non-crystalline SiO₂ with 4.1 surface OH groups per square nanometer, reaction [CHO2]* + MoO2Cl2 → Cl* + [CHO2]MoO2Cl at a full inhibitor layer of HCOOH (bound by HCOOH + OH* → CHO2* + H2O; 4.1 per nm²), less one molecule per cell,, 1.45 nm² cell, gas at 10 Pa
functional: transition-state theory on optB88-vdW//r²SCAN+rVV10
remark: not checked against measurements; one patch of a glass that a learned potential made; the slab has a lower form; with estimated vibrations
log10 of the net turnover frequency in s⁻¹ at 250 °C, neglecting competing reactions: -6.8
log10 of the net turnover frequency in s⁻¹ at 400 °C, neglecting competing reactions: -5.5
log10 of the net turnover frequency in s⁻¹ at 550 °C, neglecting competing reactions: -4.6